- Nb2V3Al in R-3m: PET-OMat-S (machine-learned potential) elastic constant C44 70.56 GPa, Poisson's ratio (Hill average) 0.347, longitudinal speed of sound in a polycrystal 6.091 km/s, transverse speed of sound in a polycrystal 2.944 km/s, elastic Debye temperature 396.0 K
- OsSb4 in C2221: r2SCAN (remark: doubtful) mean electronic relative permittivity 25.29, long-wavelength refractive index (mean over directions) 5.029
- Ta<sub>2</sub>Zr<sub>2</sub>GeSi in P4mm, #99: r2SCAN lowest optical phonon at the zone centre (negative if imaginary) 46.14 cm⁻¹
- YGaP<sub>2</sub> in P-4m2, #115: PET-MAD-S 1.6 (machine-learned potential) volume 25.5 Å³ per atom
- AuAg<sub>2</sub>Zn in P4/mmm, #123: PBEsol lowest optical phonon at the zone centre (negative if imaginary) 88.55 cm⁻¹
- CaMgS2 in P4/mmm: PET-MAD-S 1.6 (machine-learned potential) formation energy -2.02 eV per atom
- BaSbSi in P-6m2: AM05 density of states within about 0.2 eV of the Fermi level 0.582 states/eV per atom, mean Fermi velocity 6.082 10⁵ m/s
- PtPdGeSi in Pmn2<sub>1</sub>, #31, at the lattice parameters of PtNiGeSi: HSE06 density of states within about 0.2 eV of the Fermi level 0.201 states/eV per atom
- HfPtSe<sub>3</sub>Te in P3m1, #156, ε<sub>biax</sub> = +0.75% in the (0001) plane: LDA (VWN) theoretical band gap 0.00 eV
- BaSrO4 in Cmmm: PBEsol+D3 lowest optical phonon at the zone centre (negative if imaginary) -122.4 cm⁻¹
- MgAl2GeN4 in I-42m: SevenNet-0 (machine-learned potential) lowest optical phonon at the zone centre (negative if imaginary) 262.0 cm⁻¹
- cubic indium(III) phosphide in F-43m, #216, shear strain of +2.4% between the [110] and [001] directions: GFN1-xTB (tight binding) energy relative to the unstrained cell 1.566 meV/atom, shear stress 0.800 GPa